DFT results

La4O4SeS2 in Amm2 | r²SCAN | spontaneous polarisation: 6.5 μC/cm² | switching barrier upper bound: 34.7 meV/atom | polar well depth upper bound: 15.6 meV/atom | ideal switching field upper bound: 195 MV/cm | non-polar reference's energy above the crystal: 15.6 meV/atom
Bi2MnSnO6 in R3 | r2SCAN+U | spontaneous polarisation: 103 μC/cm² | switching barrier upper bound: 133 meV/atom | polar well depth upper bound: 22.1 meV/atom | ideal switching field upper bound: 52.7 MV/cm | non-polar reference's energy above the crystal: 22.1 meV/atom
langasite-type La3Zn3Ge2SbO14 | r²SCAN | spontaneous polarisation: 0.0 μC/cm²
Ca2Ga2O5 in Ima2 | r²SCAN | spontaneous polarisation: 40.0 μC/cm² | switching barrier upper bound: 62.9 meV/atom | polar well depth upper bound: 62.9 meV/atom | ideal switching field upper bound: 32.5 MV/cm | non-polar reference's energy above the crystal: 62.9 meV/atom
Li(H2SeO3)(HSeO3) in Pc | r²SCAN | spontaneous polarisation: 20.0 μC/cm² | switching barrier upper bound: 21.1 meV/atom | polar well depth upper bound: 6.3 meV/atom | ideal switching field upper bound: 61.1 MV/cm | non-polar reference's energy above the crystal: 6.3 meV/atom [experiment: spontaneous polarisation = 15 μC/cm² (saturation value, along polar axis)]
Sr2TbCu2GaO7 in Ima2 | r²SCAN (remark: 4f levels left out) | spontaneous polarisation: 22.9 μC/cm² | switching barrier upper bound: 42.9 meV/atom | polar well depth upper bound: 42.9 meV/atom | ideal switching field upper bound: 36.3 MV/cm | non-polar reference's energy above the crystal: 42.9 meV/atom
SrGe3Se4 in Pm | r2SCAN+rVV10 | spontaneous polarisation: 61.7 μC/cm² | switching barrier upper bound: 58.5 meV/atom | polar well depth upper bound: 58.5 meV/atom | ideal switching field upper bound: 18.3 MV/cm | non-polar reference's energy above the crystal: 58.5 meV/atom
Ba3Fe2TiO8 in Ama2 | r2SCAN+U | spontaneous polarisation: 1.7 μC/cm² | switching barrier upper bound: 35.3 meV/atom | polar well depth upper bound: 35.3 meV/atom | non-polar reference's energy above the crystal: 35.3 meV/atom
Mg2TeSe in P3m1 | r2SCAN+rVV10 | spontaneous polarisation: 46.8 μC/cm² | switching barrier upper bound: 90.8 meV/atom | polar well depth upper bound: 90.8 meV/atom | ideal switching field upper bound: 28.3 MV/cm | non-polar reference's energy above the crystal: 90.8 meV/atom
Ga2TiO5 in P2_1 | r²SCAN | spontaneous polarisation: 22.0 μC/cm² | switching barrier upper bound: 21.0 meV/atom | polar well depth upper bound: 21.0 meV/atom | ideal switching field upper bound: 30.5 MV/cm | non-polar reference's energy above the crystal: 21.0 meV/atom
Sr3O2(SO4) in Cmc21 | r²SCAN | spontaneous polarisation: 0.6 μC/cm² | switching barrier upper bound: 2.5 meV/atom | polar well depth upper bound: 0.9 meV/atom | non-polar reference's energy above the crystal: 0.9 meV/atom
Ca2BiO2(AsO4) in Cmc2_1 | r²SCAN | spontaneous polarisation: 15.3 μC/cm² | switching barrier upper bound: 52.1 meV/atom | polar well depth upper bound: 52.1 meV/atom | ideal switching field upper bound: 64.0 MV/cm | non-polar reference's energy above the crystal: 52.1 meV/atom